Calculated properties

An O atom (bonded to 2 In, 1 Ga and 1 Zn; 2.79 Å from the defect) at interstitial H (charge +1; as a hydroxyl; nearest metals Zn at 2.2 Å, Zn at 2.4 Å, Zn at 2.7 Å, In at 2.7 Å and In at 2.9 Å) in a-InGaZnO₄ was studied in DFT (r2SCAN) (remark: not checked against measurements; a learned potential made the glass; without the cell's charged background, about 0.2 eV higher per unit of positive charge; with the core hole its sign may differ), where its initial-state O 1s binding-energy shift (relative to its element's mean in the defect-free film) equals 0.25 eV and its initial-state O 1s binding-energy shift (relative to the same atom without the defect) equals 0.10 eV.
An O atom (bonded to 2 In, 1 Ga and 1 Zn; 3.27 Å from the defect) at an O vacancy holding one H (charge +1; as H on metal; the missing O was bonded to 2 In and 2 Zn; nearest metals In at 1.9 Å, Zn at 2.5 Å, In at 2.6 Å, Zn at 3.0 Å and Zn at 3.4 Å) in amorphous InGaZnO_x (In/Ga/Zn molar ratio 1/1/2) was studied in DFT (r2SCAN) (remark: not checked against measurements; a learned potential made the glass; without the cell's charged background, about 0.2 eV higher per unit of positive charge; with the core hole its sign may differ), where its initial-state O 1s binding-energy shift (relative to its element's mean in the defect-free film) equals 0.26 eV and its initial-state O 1s binding-energy shift (relative to the same atom without the defect) equals 0.07 eV.
Within DFT (r2SCAN), an O atom (bonded to 4 In; 3.30 Å from the defect) at an O vacancy (charge +2; the missing O was bonded to 2 In and 1 Zn; nearest metals In at 2.1 Å, Zn at 2.2 Å, In at 2.6 Å, In at 3.3 Å and In at 3.4 Å) in amorphous In-Ga-Zn oxide (In:Ga:Zn = 10:1:1) (remark: not checked against measurements; a learned potential made the glass; without the cell's charged background, about 0.2 eV higher per unit of positive charge; with the core hole its sign may differ) is found to have an initial-state O 1s binding-energy shift (relative to its element's mean in the defect-free film) of 0.19 eV and an initial-state O 1s binding-energy shift (relative to the same atom without the defect) of 0.01 eV.
Within DFT (r2SCAN), an O atom (bonded to 1 Ga and 2 Zn; 2.78 Å from the defect) at an O vacancy (charge +2; the missing O was bonded to 2 In, 1 Ga and 1 Zn; nearest metals In at 2.4 Å, In at 2.5 Å, Zn at 2.6 Å, Ga at 2.8 Å and Zn at 2.9 Å) in amorphous InGaZnO_x (In/Ga/Zn molar ratio 2/1/3) (remark: not checked against measurements; a learned potential made the glass; without the cell's charged background, about 0.2 eV higher per unit of positive charge; with the core hole its sign may differ) is found to have an initial-state O 1s binding-energy shift (relative to its element's mean in the defect-free film) of -0.78 eV and an initial-state O 1s binding-energy shift (relative to the same atom without the defect) of 0.53 eV.
An O atom (of a hydroxyl; neighbours Zn at 2.03 Å (which has 4 O), In at 2.36 Å (6 O), In at 2.39 Å (6 O); H at 0.969 Å; 0.97 Å from the defect) at interstitial H (charge +1; as a hydroxyl; nearest metals Zn at 2.4 Å, In at 2.7 Å, Ga at 2.8 Å, In at 2.8 Å and Zn at 3.0 Å) in amorphous In-Ga-Zn oxide (In:Ga:Zn = 5:1:3) was studied in DFT (r2SCAN) (remark: not checked against measurements; a learned potential made the glass; without the cell's charged background, about 0.2 eV higher per unit of positive charge; with the core hole its sign may differ), where its initial-state O 1s binding-energy shift (relative to its element's mean in the defect-free film) equals 0.90 eV and its initial-state O 1s binding-energy shift (relative to the same atom without the defect) equals 1.02 eV.
Within DFT (r2SCAN), an O atom (bonded to 1 In, 1 Ga and 1 Zn; 3.99 Å from the defect) at an O vacancy holding one H (charge +1; as H on metal; the missing O was bonded to 3 In and 1 Zn; nearest metals In at 1.9 Å, Zn at 2.0 Å, In at 2.5 Å, In at 3.1 Å and Zn at 3.5 Å) in amorphous InGaZnO_x (In/Ga/Zn molar ratio 4/2/3) (remark: not checked against measurements; a learned potential made the glass; without the cell's charged background, about 0.2 eV higher per unit of positive charge; with the core hole its sign may differ) is found to have an initial-state O 1s binding-energy shift (relative to its element's mean in the defect-free film) of -0.08 eV and an initial-state O 1s binding-energy shift (relative to the same atom without the defect) of 0.07 eV.
An O atom (bonded to 3 Ga; 3.01 Å from the defect) at interstitial H (charge -1; as a hydroxyl; nearest metals Ga at 2.4 Å, Ga at 2.7 Å, Ga at 2.8 Å, Ga at 2.9 Å and Ga at 3.1 Å) in a-Ga₂O₃ was studied in DFT (r2SCAN) (remark: not checked against measurements; a learned potential made the glass; metals trap two of the electrons, and in HSE06 such forms are almost never as stable as charge +1; without the cell's charged background, about 0.2 eV higher per unit of positive charge; with the core hole its sign may differ), where its initial-state O 1s binding-energy shift (relative to its element's mean in the defect-free film) equals -0.17 eV and its initial-state O 1s binding-energy shift (relative to the same atom without the defect) equals -0.04 eV.
Within DFT (r2SCAN), an O atom (bonded to 2 Ga and 2 Zn; to 2 Ga and 1 Zn without the defect; 3.09 Å from the defect) at an O vacancy holding one H (charge -1; as H on metal; the missing O was bonded to 1 In and 2 Ga; nearest metals Ga at 1.5 Å, Ga at 1.7 Å, In at 2.7 Å, Zn at 3.1 Å and In at 3.5 Å) in amorphous In-Ga-Zn oxide (In:Ga:Zn = 1:3:2) (remark: not checked against measurements; a learned potential made the glass; metals trap two of the electrons, and in HSE06 such forms are almost never as stable as charge +1; without the cell's charged background, about 0.2 eV higher per unit of positive charge; with the core hole its sign may differ) is found to have an initial-state O 1s binding-energy shift (relative to its element's mean in the defect-free film) of -0.26 eV and an initial-state O 1s binding-energy shift (relative to the same atom without the defect) of -0.36 eV.
Within DFT (r2SCAN), an O atom (bonded to 1 Ga and 2 Zn; to 1 In, 1 Ga and 2 Zn without the defect; 2.63 Å from the defect) at interstitial H (charge +1; as a hydroxyl; nearest metals Ga at 2.5 Å, In at 2.7 Å, Zn at 2.7 Å, In at 2.9 Å and Ga at 2.9 Å) in amorphous InGaZnO_x (In/Ga/Zn molar ratio 1/2/1) (remark: not checked against measurements; a learned potential made the glass; without the cell's charged background, about 0.2 eV higher per unit of positive charge; with the core hole its sign may differ) is found to have an initial-state O 1s binding-energy shift (relative to its element's mean in the defect-free film) of -0.10 eV and an initial-state O 1s binding-energy shift (relative to the same atom without the defect) of 0.11 eV.
Within DFT (r2SCAN), an O atom (bonded to 3 In and 2 Zn; to 2 In and 2 Zn without the defect; 3.94 Å from the defect) at interstitial H (charge +1; as a hydroxyl; nearest metals Zn at 2.3 Å, In at 2.5 Å, Zn at 2.7 Å, Zn at 2.7 Å and Zn at 2.8 Å) in non-crystalline In-Zn oxide of metal composition In:Zn = 1:3 (remark: not checked against measurements; a learned potential made the glass; includes a lasting rearrangement of the glass; without the cell's charged background, about 0.2 eV higher per unit of positive charge; with the core hole its sign may differ) is found to have an initial-state O 1s binding-energy shift (relative to its element's mean in the defect-free film) of -0.12 eV and an initial-state O 1s binding-energy shift (relative to the same atom without the defect) of -0.12 eV.
Within DFT (r2SCAN), an O atom (bonded to 3 Ga; 3.96 Å from the defect) at interstitial H (charge +1; as a hydroxyl; nearest metals Ga at 2.4 Å, Ga at 2.5 Å, In at 2.6 Å, In at 2.9 Å and In at 3.1 Å) in non-crystalline In-Ga oxide of metal composition In:Ga = 1:2 (remark: not checked against measurements; a learned potential made the glass; without the cell's charged background, about 0.2 eV higher per unit of positive charge; with the core hole its sign may differ) is found to have an initial-state O 1s binding-energy shift (relative to its element's mean in the defect-free film) of 0.34 eV and an initial-state O 1s binding-energy shift (relative to the same atom without the defect) of 0.07 eV.
An O atom (bonded to 2 In, 1 Ga and 1 Zn; 2.85 Å from the defect) at an O vacancy holding one H (charge +1; as H on metal; the missing O was bonded to 2 In, 1 Ga and 1 Zn; nearest metals In at 2.1 Å, Ga at 2.1 Å, In at 2.2 Å, Zn at 2.4 Å and Zn at 3.4 Å) in amorphous In-Ga-Zn oxide (In:Ga:Zn = 4:1:1) was studied in DFT (r2SCAN) (remark: not checked against measurements; a learned potential made the glass; without the cell's charged background, about 0.2 eV higher per unit of positive charge; with the core hole its sign may differ), where its initial-state O 1s binding-energy shift (relative to its element's mean in the defect-free film) equals 0.75 eV and its initial-state O 1s binding-energy shift (relative to the same atom without the defect) equals 0.64 eV.